Compound; Space group; Functional; Result
ordered Sn0.2Si0.8C; I-4m2, no. 119; r2SCAN; "elastic constant C33 360.9 GPa; elastic constant C44 207.2 GPa; Poisson's ratio (Hill average) 0.179; Vickers hardness (empirical estimate) 25.41 GPa; longitudinal speed of sound in a polycrystal 10.04 km/s; transverse speed of sound in a polycrystal 6.283 km/s"
Ag3TiRh4; P4/mmm; PBEsol; "elastic constant C33 238.7 GPa; elastic constant C44 88.55 GPa; Poisson's ratio (Hill average) 0.344; longitudinal speed of sound in a polycrystal 5.059 km/s; transverse speed of sound in a polycrystal 2.468 km/s; elastic Debye temperature 336.2 K"
TlPbBr3; R3c; PBEsol; "elastic constant C33 20.46 GPa; elastic constant C44 6.87 GPa; Poisson's ratio (Hill average) 0.405; longitudinal speed of sound in a polycrystal 2.153 km/s; transverse speed of sound in a polycrystal 0.860 km/s; elastic Debye temperature 86.77 K"
W2V4C5Si; P3m1, no. 156; PBEsol; "elastic constant C33 654.6 GPa; elastic constant C44 143.4 GPa; Poisson's ratio (Hill average) 0.270; longitudinal speed of sound in a polycrystal 7.537 km/s; transverse speed of sound in a polycrystal 4.234 km/s; elastic Debye temperature 647.6 K"
YZn2Al2; I4/mmm, no. 139; PBEsol; "elastic constant C33 142.9 GPa; elastic constant C44 65.87 GPa; Drude plasma energy (mean over directions) 4.676 eV; Drude plasma energy (in the basal plane) 5.165 eV; Drude plasma energy (along c) 3.498 eV; resistivity times mean free path, ρλ (mean over directions) 18.08 10⁻¹⁶ Ω m²"
TiRhP; P-62m, no. 189; PBEsol; "elastic constant C33 325.3 GPa; elastic constant C44 112.2 GPa; Poisson's ratio (Hill average) 0.295; longitudinal speed of sound in a polycrystal 7.018 km/s; transverse speed of sound in a polycrystal 3.787 km/s; elastic Debye temperature 528.8 K"
SnPt2Se6; P-3m1, no. 164; HSE06+D3(BJ); "elastic constant C33 44.00 GPa; elastic constant C44 25.34 GPa; Poisson's ratio (Hill average) 0.262"
ZrHf3Al2C2; P3m1; PBEsol; "elastic constant C33 259.4 GPa; elastic constant C44 105.2 GPa; Poisson's ratio (Hill average) 0.195; longitudinal speed of sound in a polycrystal 5.653 km/s; transverse speed of sound in a polycrystal 3.481 km/s; elastic Debye temperature 449.5 K"
Na2CuSbS4; I-42m; PBEsol; "elastic constant C33 67.34 GPa; elastic constant C44 0.31 GPa; Poisson's ratio (Hill average) 0.432"
BaCuGe3; I4mm, no. 107; PBEsol; "elastic constant C33 114.9 GPa; elastic constant C44 54.29 GPa; Poisson's ratio (Hill average) 0.258; longitudinal speed of sound in a polycrystal 4.273 km/s; transverse speed of sound in a polycrystal 2.441 km/s; elastic Debye temperature 295.3 K"
Cd4HgZnTe6; P3m1, no. 156; PBEsol; "elastic constant C33 76.06 GPa; elastic constant C44 12.18 GPa; Poisson's ratio (Hill average) 0.345; longitudinal speed of sound in a polycrystal 3.156 km/s; transverse speed of sound in a polycrystal 1.535 km/s; elastic Debye temperature 159.8 K"
Sc3Ru2Tl; P4/mmm, no. 123; SG4; "elastic constant C33 125.8 GPa; elastic constant C44 56.25 GPa; Poisson's ratio (Hill average) 0.302; longitudinal speed of sound in a polycrystal 4.686 km/s; transverse speed of sound in a polycrystal 2.497 km/s; elastic Debye temperature 316.6 K"
Sr2ScAg3; P4/mmm, no. 123; PBEsol; "elastic constant C33 77.03 GPa; elastic constant C44 22.95 GPa; Drude plasma energy (mean over directions) 4.214 eV; Drude plasma energy (in the basal plane) 4.545 eV; Drude plasma energy (along c) 3.458 eV; resistivity times mean free path, ρλ (mean over directions) 13.24 10⁻¹⁶ Ω m²"
LaRh2Pd4; I4/mmm; PBEsol; "elastic constant C33 291.0 GPa; elastic constant C44 53.91 GPa; Poisson's ratio (Hill average) 0.359; longitudinal speed of sound in a polycrystal 4.727 km/s; transverse speed of sound in a polycrystal 2.216 km/s; elastic Debye temperature 291.2 K"
VTiCN; I41md, no. 109; PBEsol; "elastic constant C33 607.1 GPa; elastic constant C44 178.1 GPa; Poisson's ratio (Hill average) 0.220; longitudinal speed of sound in a polycrystal 10.11 km/s; transverse speed of sound in a polycrystal 6.061 km/s; elastic Debye temperature 957.1 K"
NaLi2Sb; R3m, no. 160; PBEsol; "elastic constant C33 24.09 GPa; elastic constant C44 6.39 GPa; Poisson's ratio (Hill average) 0.199; longitudinal speed of sound in a polycrystal 3.720 km/s; transverse speed of sound in a polycrystal 2.280 km/s; elastic Debye temperature 258.2 K"